{"formula": "TaSTe", "sg": "R3m, rhombohedral", "xc": "PBE+D3(BJ)", "remark": "without LO-TO splitting", "top zone-centre optical mode [cm⁻¹]": 338}
{"formula": "MgSnSe2", "sg": "P4/mmm, tetragonal", "xc": "r2SCAN+rVV10", "bulk elastic modulus [GPa]": 61}